When Be₄Ge₅Sb₆Te in F4̄3m, #216 is calculated with HSEsol, the calculated band gap is 0.34 eV.
When BCMo in P6₃mc, #186 is calculated with DFT (r2SCAN), the shear modulus is 230.6 GPa and the Young's modulus is 565 GPa.
When AuBaSe₃Y in P2₁/m, #11 is calculated with hybrid DFT (HSE06), the calculated band gap is 1.21 eV.
We ran hybrid DFT (HSE06) on CrLiMnS₃ in R3c, #161 and found that its calculated band gap is 1.04 eV.
When CuW in P2/m, #10 is calculated with DFT (r2SCAN), the energy of formation is 0.06 eV/atom.
We ran DFT (r2SCAN) on V2Mn3Al in P-3m1 (no spin) and found that its density is 6.95 g/cm³, its cohesive energy is 3.89 eV/atom and its states at Fermi level is 1.046 per eV per atom.
When NiS₅Zn₃ in P6̄m2, #187 is calculated with r²SCAN+rVV10, the net moment is 0.00 μB/atom.
When F₂Li₂O₄PV in P2₁/m, #11 is calculated with r²SCAN+U, the shear modulus is 38 GPa and the Young's modulus is 96 GPa.
We ran DFT (r2SCAN) on Co₂LiRh in P4/mmm, #123 and found that its largest atomic moment is 2.16 μB, its magnetisation is 1.17 T, its size of the spin polarisation at Fermi level is 68 % and its lead of parallel spins over the best other order is 66 meV per magnetic atom.
When Mg3Sc2N4 in P63/mmc is calculated with DFT (r2SCAN), the net moment is 0.00 μB/atom.
When RhVO₄ (rhodium vanadate) in P2/c, #13 is calculated with DFT (r2SCAN), the energy of formation is -1.82 eV/atom.
When LaPd₃ in P6₃/mmc, #194 is calculated with DFT (r2SCAN), the excess of the states just below the Fermi level over those just above is 0.00 % and the density of states on the side that has fewer is 0.28 per eV per atom.
When CoGeS₄ in P1̄, #2 is calculated with r²SCAN+rVV10, the volume is 21.0 Å³/atom.
When As₂Cu₁₁O₁₆ in P1̄, #2 is calculated with DFT (r2SCAN), the net moment is 0.03 μB/atom.
When Pb2S in P4/nmm is calculated with PET-MAD, harmonic, on a structure that the potential relaxed and DFT didn't, the lowest optical phonon at Γ (negative if imaginary) by a learned potential is -1 cm⁻¹, the highest phonon at Γ without the LO shift by a learned potential is 236 cm⁻¹, the lowest phonon among the waves that double the cell (negative if imaginary) by a learned potential is -23 cm⁻¹, the most imaginary phonon (negative, or 0 if there is none) by a learned potential is -23 cm⁻¹ and the top of the phonon spectrum by a learned potential is 236 cm⁻¹.
We ran DFT (r2SCAN) on Ga₂Sn₂Ti in Fmmm, #69 and found that its density is 6.10 g/cm³, its energy above competing phases is 130 meV/atom, its cohesive energy is 3.54 eV/atom and its states at Fermi level is 0.30 per eV per atom.